{"compound": "Pd8Zn2P", "space_group": "P4/mmm", "system": "Hg substituting for Zn, 1 in 8", "method": "r2SCAN+D3(BJ)", "average DOS within approximately ±0.4 eV of the Fermi level [states/eV per atom]": 0.610}
{"compound": "MgPd5Bi", "space_group": "P4/mmm", "method": "PBEsol", "average DOS within approximately ±0.4 eV of the Fermi level [states/eV per atom]": 0.477}
{"compound": "In7Sn3", "space_group": "P63mc", "method": "BEEF-vdW", "average DOS within approximately ±0.4 eV of the Fermi level [states/eV per atom]": 0.520}
{"compound": "2H-gold", "method": "BEEF-vdW", "average DOS within approximately ±0.4 eV of the Fermi level [states/eV per atom]": 0.307}
{"compound": "YPt3Ga4", "space_group": "P4/mmm", "method": "PBEsol", "average DOS within approximately ±0.4 eV of the Fermi level [states/eV per atom]": 0.456}
{"compound": "HfMoN2", "space_group": "P312", "system": "vanadium dopant on a molybdenum site (site 3 of 3), sublattice concentration 1/9", "method": "r2SCAN", "average DOS within approximately ±0.4 eV of the Fermi level [states/eV per atom]": 0.335}
{"compound": "TiCu2Al", "space_group": "P63/mmc", "system": "point defect Fe_{Cu}, sublattice concentration 1/16", "method": "r2SCAN", "remark": "doubtful: the average over energy may be far from the value at the Fermi level itself, and can even change the other way", "average DOS within approximately ±0.4 eV of the Fermi level [states/eV per atom]": 0.447}
{"compound": "NbRh2Cu", "space_group": "P4/mmm", "system": "neutral Cu vacancy, 32-atom cell", "method": "PBEsol", "average DOS within approximately ±0.4 eV of the Fermi level [states/eV per atom]": 0.305}
{"compound": "Fe3Al2Ge", "space_group": "P63/mmc", "system": "point defect Cu_{Fe}, sublattice concentration 1/18", "method": "r2SCAN+rVV10", "average DOS within approximately ±0.4 eV of the Fermi level [states/eV per atom]": 0.476, "near-EF spin polarization [%]": -16.91, "total spin moment per cell [μ_B]": 32.02, "highest spin magnetic moment among all atomic sites [μ_B]": 2.187}
{"compound": "CoRu3Ni3", "space_group": "Imm2", "method": "HISS", "average DOS within approximately ±0.4 eV of the Fermi level [states/eV per atom]": 0.344, "near-EF spin polarization [%]": -15.36, "highest spin magnetic moment among all atomic sites [μ_B]": 2.314}
{"compound": "Sc3GeS2", "space_group": "P-3m1", "method": "OFR2", "average DOS within approximately ±0.4 eV of the Fermi level [states/eV per atom]": 0.409}
{"compound": "D022 TaPd3", "space_group": "I4/mmm", "system": "point defect Mo_{Pd} (site 1 of 2), sublattice concentration 1/27", "method": "r2SCAN+SOC", "average DOS within approximately ±0.4 eV of the Fermi level [states/eV per atom]": 0.445}
{"compound": "Sr2CaPd4In3", "space_group": "C222", "system": "point defect K_{Sr}, sublattice concentration 1/6", "method": "HSE06", "average DOS within approximately ±0.4 eV of the Fermi level [states/eV per atom]": 0.432}
{"compound": "Zr6AgIn", "space_group": "Pm-3", "method": "optB88-vdW", "average DOS within approximately ±0.4 eV of the Fermi level [states/eV per atom]": 1.020}
{"compound": "HfWRuC", "space_group": "P-6m2", "method": "WC", "average DOS within approximately ±0.4 eV of the Fermi level [states/eV per atom]": 0.541}
{"compound": "Nb2Cr3Si", "space_group": "R-3m", "method": "LAK", "average DOS within approximately ±0.4 eV of the Fermi level [states/eV per atom]": 0.517}
{"compound": "Nb3Cu", "space_group": "P4/nmm", "system": "point defect Cu_{Nb}⁰ (next to 1 Cu and 13 Nb), 32 atoms/cell", "method": "HSE06", "average DOS within approximately ±0.4 eV of the Fermi level [states/eV per atom]": 0.642}
{"compound": "Ru3Pt4NiAl4", "space_group": "Cm", "system": "point defect Au_{Pt} (next to 3 Al and 5 Ru), sublattice concentration 1/12", "method": "PBEsol", "average DOS within approximately ±0.4 eV of the Fermi level [states/eV per atom]": 0.750}
{"compound": "Hf4Zr3N8", "space_group": "C2/m", "system": "neutral B interstitial, 30-atom cell", "method": "GAM", "average DOS within approximately ±0.4 eV of the Fermi level [states/eV per atom]": 0.268}
{"compound": "Sr3BiO6", "space_group": "R-3", "system": "point defect Sb_{Bi}, sublattice concentration 1/4", "method": "r2SCAN", "average DOS within approximately ±0.4 eV of the Fermi level [states/eV per atom]": 1.029}
{"compound": "L12 TiCo3", "space_group": "Pm-3m", "system": "Re substituting for Ti, 1 in 8", "method": "PBEsol", "average DOS within approximately ±0.4 eV of the Fermi level [states/eV per atom]": 1.280, "total spin moment per cell [μ_B]": 0.000, "highest spin magnetic moment among all atomic sites [μ_B]": 0.000}
{"compound": "CaAg2Ga2", "space_group": "I4/mmm", "system": "point defect Cd_{Ga}, sublattice concentration 1/18", "method": "r2SCAN", "average DOS within approximately ±0.4 eV of the Fermi level [states/eV per atom]": 0.465}
{"compound": "ZrMo2VS8", "space_group": "Pmm2", "system": "point defect Cl_{S} (next to 2 Mo and 1 V), sublattice concentration 1/16", "method": "optB88-vdW", "average DOS within approximately ±0.4 eV of the Fermi level [states/eV per atom]": 0.452}
{"compound": "NiPt", "space_group": "C2/m", "system": "point defect V_{Pt}⁰ (next to 8 Ni and 4 Pt), 32 atoms/cell", "method": "r2SCAN", "average DOS within approximately ±0.4 eV of the Fermi level [states/eV per atom]": 1.026, "near-EF spin polarization [%]": -52.20, "total spin moment per cell [μ_B]": 18.4, "highest spin magnetic moment among all atomic sites [μ_B]": 0.988}